First-principles data

[SOGGA] Ca2CuNiSi4 in Imm2 (remark: doubtful: it includes the strain energy of another functional's geometry): energy of mixing from CaNiSi2 and CaCuSi2 in the P63/mmc structure = -9.889 meV/atom